Compound; System; Method; Remark; Result
AlHMe2 adsorbed on hydroxylated monoclinic HfO2(-111), with 2.3 terminal OH and 2.3 bridging OH per nm²; 0.76 intact molecules per nm²; r²SCAN+rVV10; a bond of the surface opens; "surface deformation energy 1.44 eV; adsorbate contribution to the deformation energy 1.95 eV; interaction energy (E_int) of the distorted fragments, adsorbate and surface -6.13 eV; non-local van der Waals contribution to the adsorption energy -0.37 eV"
atomic Cl adsorbed on bare α-Al2O3(0001); coverage 0.73 per nm²; r²SCAN+rVV10; the gap nearly closes, so it's sensitive to the cell and method; "surface deformation energy 1.40 eV; interaction energy (E_int) of the distorted fragments, adsorbate and surface -3.30 eV; non-local van der Waals contribution to the adsorption energy -0.09 eV; ΔZPE of adsorption 0.03 eV; ω_max of the adsorbate (harmonic) 545 cm⁻¹"
trisilylamine adsorbed on Si(100)-(2×1), with one OH and one H on each dimer, and every OH on the same side of the row; 0.85 intact molecules per nm²; r²SCAN+rVV10; -; "surface deformation energy 0.03 eV; adsorbate contribution to the deformation energy 0.10 eV; interaction energy (E_int) of the distorted fragments, adsorbate and surface -0.72 eV; non-local van der Waals contribution to the adsorption energy -0.33 eV"
CH₃I adsorbate on the (101) surface of α-cristobalite SiO₂ with a single silanol coverage of 4.9 per nm²; 0.61 intact molecules per nm²; r²SCAN+rVV10; -; "surface deformation energy 0.04 eV; adsorbate contribution to the deformation energy 0.00 eV; interaction energy (E_int) of the distorted fragments, adsorbate and surface -0.48 eV; non-local van der Waals contribution to the adsorption energy -0.19 eV; ΔZPE of adsorption 0.02 eV; ω_max of the adsorbate (harmonic) 3201 cm⁻¹"
EtI adsorbed on TiN(111), with a full layer of O in the places of the next N; 1.08 intact molecules per nm²; r²SCAN+rVV10; an idealized termination; "surface deformation energy 0.01 eV; adsorbate contribution to the deformation energy 0.00 eV; interaction energy (E_int) of the distorted fragments, adsorbate and surface -0.40 eV; non-local van der Waals contribution to the adsorption energy -0.29 eV"
HfCl4 adsorbed on Pt(111), with a quarter layer of O in fcc hollows (2×2); coverage 0.94 per nm², intact; r²SCAN+rVV10; a bond of the surface opens; "surface deformation energy 2.45 eV; adsorbate contribution to the deformation energy 2.31 eV; interaction energy (E_int) of the distorted fragments, adsorbate and surface -6.84 eV; non-local van der Waals contribution to the adsorption energy -0.79 eV; ΔZPE of adsorption 0.03 eV; ω_max of the adsorbate (harmonic) 383 cm⁻¹"
PCl₃/β-Si₃N₄(0001) with 6.0 NH₂ and 6.0 NH per nm²; 0.67 intact molecules per nm²; r²SCAN+rVV10; -; "surface deformation energy 0.04 eV; adsorbate contribution to the deformation energy 0.07 eV; interaction energy (E_int) of the distorted fragments, adsorbate and surface -0.91 eV; non-local van der Waals contribution to the adsorption energy -0.37 eV; ΔZPE of adsorption 0.02 eV; ω_max of the adsorbate (harmonic) 456 cm⁻¹"
F₂/anatase TiO₂(101) adsorption system with a bare substrate; 0.86 intact molecules per nm²; r²SCAN+rVV10; at best metastable, as a reacted form is lower in r2SCAN+rVV10; "surface deformation energy 0.02 eV; adsorbate contribution to the deformation energy 0.03 eV; interaction energy (E_int) of the distorted fragments, adsorbate and surface -0.35 eV; non-local van der Waals contribution to the adsorption energy -0.11 eV; ΔZPE of adsorption 0.02 eV; ω_max of the adsorbate (harmonic) 783 cm⁻¹"
octafluorocyclobutane adsorbed on bare Ru(0001); 0.99 intact molecules per nm²; r²SCAN+rVV10; -; "surface deformation energy 0.00 eV; adsorbate contribution to the deformation energy 0.01 eV; interaction energy (E_int) of the distorted fragments, adsorbate and surface -0.45 eV; non-local van der Waals contribution to the adsorption energy -0.38 eV"
Ta(NtBu)(NEtMe)3 adsorbed on bare Cu(111); coverage 0.67 per nm², intact; r²SCAN+rVV10; -; "surface deformation energy 0.28 eV; adsorbate contribution to the deformation energy 2.19 eV; interaction energy (E_int) of the distorted fragments, adsorbate and surface -4.50 eV; non-local van der Waals contribution to the adsorption energy -1.39 eV"
thiophene adsorbed on Co(0001), with a full layer of H in fcc hollows; 1.19 intact molecules per nm²; r²SCAN+rVV10; at best metastable, as a reacted form is lower in r2SCAN+rVV10; "surface deformation energy 0.00 eV; adsorbate contribution to the deformation energy 0.00 eV; interaction energy (E_int) of the distorted fragments, adsorbate and surface -0.49 eV; non-local van der Waals contribution to the adsorption energy -0.35 eV"